Simulation summary

[PBE] Pd2Si in P-62m, (10-10) slab, 22.4 Å thick: density of states within about 0.2 eV of the Fermi level = 0.215 states/eV per atom
[PBEsol] CsICl2 in R-3m, (10-10) surface, 7.2 Å film: surface energy = 0.10 J/m²
[PBEsol] YNbO4 in P2/c: mean electron effective mass = 1.81 electron masses
[r2SCAN] Mg2CdZn2O5 in Cm, Y incorporated on the Mg sublattice (site 2 of 2), dopant: Y, 16.7%: calculated widest gap near the Fermi level = 1.577 eV, calculated gap between filled and empty levels = 0.000 eV
[PBEsol] BaSrNb2O6 in P4/mmm, neutral H interstitial, 30-atom cell, from the pure elements (remark: doubtful: it includes the strain energy of another functional's geometry): formation energy = 1.31 eV
[AM05] CuTaS3 in Pnma (remark: doubtful: it includes the strain energy of another functional's geometry): formation energy = -0.74 eV per atom
[PET-OMat-S (machine-learned potential)] delta3-MoN, neutral interstitial B atom, supercell of 32 atoms, under molybdenum-rich conditions: formation energy = 3.39 eV
[BLYP] BaCaSr2Zr4O12 in Imm2 (remark: doubtful): hole mass (harmonic mean over directions) = 1.782 m_e
[revTPSS] ZrSiC2 in R3m, Al incorporated on the Si sublattice, 1-in-7 replacement (remark: doubtful: it includes the strain energy of another functional's geometry): substitution energy = 0.72 eV
[WC] SrAl4 in I4/mmm, neutral vacant Sr site, 25-atom supercell: density of states within about 0.4 eV of the Fermi level = 0.289 states/eV per atom
[LDA] Pt2Se3Te in P3m1, nanosheet, 1-layer slab (remark: doubtful: the gap is so narrow that the bands may be crossed or inverted): calculated smallest direct gap = 0.620 eV
[LDA] La2GaAlO6 in R-3: volume = 11.0 Å³ per atom